Calculated properties

Calculations on Cu2Sc2Ge4O13 (space group P2_1/m) with r2SCAN+U yield a magnetic moment per atom of 0.00 μB/atom. With r2SCAN meta-GGA, we obtain for La2PdO5 (space group I4/m) a plasma frequency of 1.26 eV, an RMS Fermi velocity of 1.49 ×10⁵ m/s, a product of resistivity and mean free path of 63.2 ×10⁻¹⁶ Ω m², a minimum plasma energy ħω_p of 0.64 eV, a largest principal plasma frequency of 1.98 eV and a resistivity × MFP along the best axis of 33.1 ×10⁻¹⁶ Ω m². With r2SCAN meta-GGA, we obtain for NaCaCuF6 (space group P-31c) a principal component of the electric field gradient at the sodium site of 0.41 ×10²¹ V/m², an asymmetry parameter η of the Na EFG tensor of 0.00, a magnitude of CQ(Na) of 1.03 MHz, a maximum sodium nuclear quadrupole resonance (NQR) frequency of 0.513 MHz, a principal component of the electric field gradient at the calcium site of 3.44 ×10²¹ V/m² and an asymmetry parameter η of the Ca EFG tensor of 0.00. Calculations on Cs2PbYbCl6 (space group Fm-3m) with r2SCAN with spin–orbit coupling yield an electronic band gap at the r2SCAN+SOC level of 0.00 eV.